Q: What does r²SCAN+rVV10//rev-vdW-DF2 give for the bond scission of adsorbed (CH3)2NNH2 that gives CH3N(CH2)NH2* and H* on ruthenium (0001) (remark: not checked against measurements)?
A: The reaction energy (each species adsorbed separately) is -0.57 eV.

Q: What does optB88-vdW//rev-vdW-DF2 give for the bond scission of adsorbed SiH2I that gives SiH2* and I* on molybdenum (321) (remark: not checked against measurements)?
A: The reaction energy (each species adsorbed separately) is -1.94 eV.

Q: What does optB88-vdW//r²SCAN+rVV10 give for the reaction O-H* + Hf(NMe2)4 → O-Hf(NMe2)3* + HNMe2 (Hf(NMe2)4 = tetrakis(dimethylamido)hafnium) at a full inhibitor layer of methanesulfonic acid (bound by MeSO3H + OH* → CH3SO3* + H2O; 4.2 per nm²) on amorphous HfO2 with 6.7 OH per 100 Å² of surface (cell footprint 1.19 nm²) (remark: not checked against measurements; a surface atom is drawn up, over an unknown barrier; one patch of a glass that a learned potential made; other bonds change too)?
A: The reaction energy (from the separated reactants to the adsorbed products) is -1.43 eV and the reaction energy (from the separated reactants to the separated products) is -0.53 eV.

Q: What does RPBE//rev-vdW-DF2 give for the surface reaction CHCCCHCHC_ads → CCHCHC_ads + CHC_ads over Ir(211) (remark: not checked against measurements)?
A: The reaction energy (each species adsorbed separately) is -0.37 eV.